PBE+D3(BJ) gives ordered InTe0.5Se0.5 [R3m] (-4.5% biaxial strain in the (0001) plane, other dimensions held) a mean nearest-neighbour distance of 2.710 angstrom, a smallest first-neighbour distance of tellurium of 2.786 angstrom and a maximum first-shell bond length around tellurium of 2.786 angstrom.

PBEsol predicts that Pb7Bi4Se13 [C2/m] (+1% uniaxial strain along [100], other dimensions held) has a mean nearest-neighbour distance of 2.896 angstrom, a smallest first-neighbour distance of selenium of 2.779 angstrom and a maximum first-shell bond length around selenium of 3.613 angstrom.

PBE gives V2O3 [Pnma] (on the lattice of Ti2O3) a mean nearest-neighbour distance of 2.015 angstrom and an average nearest-neighbor distance at the 7-coordinate V site of 2.101 angstrom.

PBE gives Na3AsS4 [P-42_1c] (+2.4% biaxial strain in the (100) plane, other dimensions held) a mean nearest-neighbour distance of 2.480 angstrom, a smallest first-neighbour distance of arsenic of 2.206 angstrom and a maximum first-shell bond length around arsenic of 2.207 angstrom.

PBEsol predicts that ZrMn2 [Fd-3m] (on the lattice of ZrV2) has a mean nearest-neighbour distance of 2.713 angstrom and an average nearest-neighbor distance at the 6-coordinate Mn site of 2.566 angstrom.

PBEsol predicts that ZrSi2 [Cmcm] (+1% biaxial strain in the (001) plane, other dimensions held) has a mean nearest-neighbour distance of 2.578 angstrom, a smallest first-neighbour distance of silicon of 2.415 angstrom and a maximum first-shell bond length around silicon of 2.982 angstrom.

PBEsol predicts that LaYO3 [P3m1] (-1.5% biaxial strain in the (10-10) plane, other dimensions held) has a mean nearest-neighbour distance of 2.291 angstrom, a smallest first-neighbour distance of oxygen of 2.191 angstrom and a maximum first-shell bond length around oxygen of 3.082 angstrom.

PBEsol gives RuVO4 [P2_1/c] (+2% biaxial strain in the (001) plane, other dimensions held) a mean nearest-neighbour distance of 1.952 angstrom, a smallest first-neighbour distance of ruthenium of 1.996 angstrom and a maximum first-shell bond length around ruthenium of 2.024 angstrom.

PBEsol predicts that ordered AlSb0.5As0.5 [P-4m2] (on the lattice of Ga2SbAs) has a mean nearest-neighbour distance of 2.520 angstrom and an average nearest-neighbor distance at the 4-coordinate Al site of 2.553 angstrom.

PBE predicts that TiTaSiGe [Pmmm] (-3% biaxial strain in the (010) plane, other dimensions held) has a mean nearest-neighbour distance of 2.521 angstrom, a smallest first-neighbour distance of silicon of 2.506 angstrom and a maximum first-shell bond length around silicon of 2.996 angstrom.

PBE predicts that CaSrTi2O6 [Pmm2] (on the lattice of CaSrHf2O6) has a mean nearest-neighbour distance of 2.037 angstrom and an average nearest-neighbor distance at the 6-coordinate Ti site of 2.093 angstrom.

PBEsol predicts that kesterite Cu2ZnSnSe4 (+1.5% biaxial strain in the (001) plane, other dimensions held) has a mean nearest-neighbour distance of 2.443 angstrom, a smallest first-neighbour distance of selenium of 2.408 angstrom and a maximum first-shell bond length around selenium of 2.612 angstrom.

PBE gives MnRuPtCo [P4mm] (on the lattice of MnFePtCo) a mean nearest-neighbour distance of 2.512 angstrom and an average nearest-neighbor distance at the 13-coordinate Ru site of 2.734 angstrom.

PBEsol predicts that In4GaAlP6 [Cm] (+2.25% shear strain between [001] and [010]) has a mean nearest-neighbour distance of 2.459 angstrom, a smallest first-neighbour distance of gallium of 2.393 angstrom and a maximum first-shell bond length around gallium of 2.398 angstrom.

PBE+D3(BJ) gives ordered MoSe1.5Te0.5 [P3m1] (+1% biaxial strain in the (0001) plane, other dimensions held) a mean nearest-neighbour distance of 2.570 angstrom, a smallest first-neighbour distance of selenium of 2.535 angstrom and a maximum first-shell bond length around selenium of 2.548 angstrom.

PBEsol gives PdPtP [P-62m] (on the lattice of PdNiP) a mean nearest-neighbour distance of 2.311 angstrom and an average nearest-neighbor distance at the 12-coordinate Pt site of 2.590 angstrom.

PBE predicts that A15 Mo3Ga [Pm-3n] (+2% biaxial strain in the (001) plane, other dimensions held) has a mean nearest-neighbour distance of 2.581 angstrom, a smallest first-neighbour distance of gallium of 2.790 angstrom and a maximum first-shell bond length around gallium of 2.830 angstrom.

PBE+D3(BJ) gives WSSe [P-3m1] (+4.5% shear strain between [1-100] and [11-20]) a mean nearest-neighbour distance of 2.436 angstrom, a smallest first-neighbour distance of tungsten of 2.397 angstrom and a maximum first-shell bond length around tungsten of 2.548 angstrom.

PBEsol gives cubic perovskite KMnF3 [Pm-3m] (+2% biaxial strain in the (001) plane, other dimensions held) a mean nearest-neighbour distance of 2.287 angstrom, a smallest first-neighbour distance of potassium of 2.987 angstrom and a maximum first-shell bond length around potassium of 3.017 angstrom.

PBEsol gives Ti4WC5 [R-3m] (+2% uniaxial strain along [0001], other dimensions held) a mean nearest-neighbour distance of 2.157 angstrom, a smallest first-neighbour distance of titanium of 2.149 angstrom and a maximum first-shell bond length around titanium of 2.179 angstrom.

PBEsol predicts that HfW [P4/mmm] (on the lattice of TiW) has a mean nearest-neighbour distance of 2.643 angstrom and an average nearest-neighbor distance at the 12-coordinate Hf site of 2.850 angstrom.

PBEsol gives a sheet of WTe2 (+2% biaxial strain in its plane) a mean nearest-neighbour distance of 2.720 angstrom, a separation of the outermost nuclei along the surface normal of 3.566 angstrom, a smallest first-neighbour distance of tellurium of 2.720 angstrom and a maximum first-shell bond length around tellurium of 2.720 angstrom.

rev-vdW-DF2 gives HfPtTe4 [P2/m] (on the lattice of MoPtTe4) a mean nearest-neighbour distance of 2.752 angstrom and an average nearest-neighbor distance at the 6-coordinate Hf site of 2.850 angstrom.

PBEsol predicts that α-GeTe [R3m] (-2.4% biaxial strain in the (0001) plane, other dimensions held) has a mean nearest-neighbour distance of 2.801 angstrom, a smallest first-neighbour distance of germanium of 2.801 angstrom and a maximum first-shell bond length around germanium of 3.055 angstrom.